[r²SCAN+rVV10] P4/nmm ZrSiSe(001) on P63/mmc YCuO2(10-10): smallest cross-interface atomic separation = 2.46 Å, interfacial dipole energy = 1.22 eV
[HSE06 + spin-orbit coupling] AlGaN (Al fraction 0.1875)/AlGaN (Al fraction 0.875) heterostructure, (10−10) orientation, at the in-plane lattice constant of Al0.1875Ga0.8125N: conduction band discontinuity ΔE_c (positive if higher in Al0.875Ga0.125N) = 0.764 eV, computed energy gap of Al0.1875Ga0.8125N = 3.62 eV, computed energy gap of Al0.875Ga0.125N = 4.88 eV
[r²SCAN+rVV10] β-W (110)/Lu2WO6 (001) stack (remark: this method failed a lab check: work of separation): interfacial work of separation = 3.33 J/m^2
[DFT-r2SCAN] Zr3GeO8 (I-42m): total magnetic moment per atom = 0.00 μ_B/atom
[r²SCAN+rVV10 with HSE06 band edges] I4/mmm Pt2Si(112) on I-42d ZnGeAs2(110) (remark: this method failed a lab check: a barrier's change between two metals on one substrate): n-type barrier height = 0.501 eV, p-type barrier height = 0.521 eV
[r²SCAN+rVV10] LaPd3 (111)/Ta3B2 (100) stack: interfacial work of separation = 3.35 J/m^2, smallest cross-interface atomic separation = 2.18 Å, contact potential difference = -0.586 eV
[r²SCAN+rVV10] sodium (100)/β-W (110) stack, lattice match 4: interfacial work of separation = 1.49 J/m^2, smallest cross-interface atomic separation = 2.97 Å, contact potential difference = -2.13 eV
[DFT-r2SCAN] Sc6Pd7Al16 (Fm-3m): energy liberated by reaction with solid Al = 0.34 eV per Al atom, first-stage gravimetric Al uptake capacity = 21.1 %
[DFT-HSE06] BaZrN2 (P4/nmm): strongest IR peak position in HSE06 = 402 cm^-1, maximum IR mode intensity calculated with HSE06 = 3584 km/mol per formula unit, summed intensity of all IR-active modes per unit volume with the HSE06 hybrid functional = 87.39 km/mol per Å³, relative contribution of the most intense peak to the total infrared intensity at the HSE06 level = 57 %, maximum phonon frequency ω_max at Γ (HSE06, no NAC) = 728 cm^-1
[r²SCAN+rVV10] tetragonal hafnium oxide (001)/tin dioxide (100) stack: interfacial work of separation = 2.03 J/m^2, smallest cross-interface atomic separation = 1.99 Å, interfacial dipole energy = -0.454 eV
[r²SCAN+rVV10] cubic hafnium oxide (110)/indium tantalate (010) stack: interfacial work of separation = 1.77 J/m^2, smallest cross-interface atomic separation = 2.05 Å, interfacial dipole energy = -0.000946 eV
[DFT-r2SCAN] BaCdO2 (P3121), partner: Ag(111), face: (0 1 2): r2SCAN work of adhesion to Ag(111) = 0.71 J/m^2
[r²SCAN+rVV10 with HSE06 band edges] arsenic telluride (201) grown on cubic cadmium selenide (110): valence band discontinuity ΔE_v (positive if higher in As2Te3) = 0.684 eV, conduction band discontinuity ΔE_c (positive if higher in As2Te3) = -0.0415 eV
[r²SCAN+rVV10] aluminum (111)/zinc metagermanate (0001) stack, lattice match 2: smallest cross-interface atomic separation = 1.86 Å, interfacial dipole energy = 0.0803 eV
[r²SCAN+rVV10] Ti3B4 (001)/tungsten carbide (10-10) stack: interfacial work of separation = 4.22 J/m^2, smallest cross-interface atomic separation = 1.72 Å, contact potential difference = -1.77 eV
[HSE06 + spin-orbit coupling] gallium antimonide/In0.1875Al0.125Ga0.6875Sb heterostructure, (001) orientation, at the in-plane lattice constant of InP0.6875Sb0.3125: conduction band discontinuity ΔE_c (positive if higher in In0.1875Al0.125Ga0.6875Sb) = 0.0288 eV, valence band discontinuity ΔE_v (positive if higher in GaSb) = -0.0173 eV, computed energy gap of GaSb = 0.610 eV, computed energy gap of In0.1875Al0.125Ga0.6875Sb = 0.622 eV
[r²SCAN+rVV10] Fm-3m SnTe(100) on Aea2 Si2CN4(100): interfacial work of separation = 0.732 J/m^2, smallest cross-interface atomic separation = 2.20 Å, interfacial dipole energy = -0.983 eV
[r²SCAN+rVV10] tantalum (110)/Hf-terminated strontium hafnate (010) stack (remark: this method failed a lab check: a work of adhesion's change between two substrates): interfacial work of separation = 1.93 J/m^2, work of adhesion W_ad (at most 2γ_metal) = 1.93 J/m^2, equilibrium wetting angle θ_eq = 109 degrees
[HSE06 + spin-orbit coupling] InAlAs (In fraction 0.5625)/Al0.625Ga0.375As0.4375Sb0.5625 heterostructure, (110) orientation, at the in-plane lattice constant of InAs: conduction band discontinuity ΔE_c (positive if higher in Al0.625Ga0.375As0.4375Sb0.5625) = 0.619 eV, valence band discontinuity ΔE_v (positive if higher in In0.5625Al0.4375As) = -0.346 eV, computed energy gap of In0.5625Al0.4375As = 0.762 eV, computed energy gap of Al0.625Ga0.375As0.4375Sb0.5625 = 1.04 eV
[r²SCAN+rVV10 with HSE06 band edges] iridium (111)/lanthanum aluminate (10−14) stack: n-type barrier height = 2.10 eV
[DFT-r2SCAN] gallium nitride covered by Al0.7Mg0.3O0.98N0.25 (remark: a learned potential made the glass): mass density of the insulator = 2.90 g/cm^3, gate dielectric optical permittivity ε_opt = 3.00
[DFT-r2SCAN] InAlP2 (001) with a zirconium disilicide overlayer: interfacial energy per unit area (γ_int) = -0.451 J/m^2
[r²SCAN+rVV10] strontium bismuth tantalate (100)/silicon (100) stack: interfacial work of separation = 2.97 J/m^2, smallest cross-interface atomic separation = 1.63 Å, interfacial dipole energy = -1.78 eV
[r²SCAN+rVV10 with HSE06 band edges] calcium zirconate (010) grown on titanium cobalt antimonide (100), lattice match 2: valence band discontinuity ΔE_v (positive if higher in CaZrO3) = -2.97 eV, conduction band discontinuity ΔE_c (positive if higher in CaZrO3) = 1.26 eV
[r²SCAN+rVV10] Nb2B3 (010)/zinc fluoride (110) stack (remark: this method failed a lab check: work of separation): interfacial work of separation = 1.61 J/m^2
[r²SCAN+rVV10] nickel monoboride (010)/boron subphosphide (10-11) stack: smallest cross-interface atomic separation = 2.08 Å, interfacial dipole energy = -0.635 eV
[r²SCAN+rVV10] K2PtS2 (001)/magnesium metagermanate (110) stack: interfacial work of separation = 0.385 J/m^2, smallest cross-interface atomic separation = 2.70 Å, interfacial dipole energy = -1.74 eV
[r²SCAN+rVV10 with HSE06 band edges] aluminum (100) on top of Mg2NF (001) (remark: this method failed a lab check: a barrier's change between two metals on one substrate): n-type barrier height = 1.46 eV, p-type barrier height = 2.21 eV
[r²SCAN+rVV10] niobium (110)/calcium zirconate (001) stack: equilibrium interface separation d_eq = 1.50 Å
[r²SCAN+rVV10] titanium disilicide (021) (Cmcm)/nickel diantimonide (010) stack: interfacial work of separation = 1.61 J/m^2, smallest cross-interface atomic separation = 2.29 Å, contact potential difference = 0.220 eV
[r²SCAN+rVV10 with HSE06 band edges] copper gallium telluride (110) grown on boron arsenide (110): valence band discontinuity ΔE_v (positive if higher in CuGaTe2) = -0.281 eV, conduction band discontinuity ΔE_c (positive if higher in CuGaTe2) = -0.836 eV
[r²SCAN+rVV10] Ni(111) on HfSiO4(101) (zircon structure): equilibrium interface separation d_eq = 2.09 Å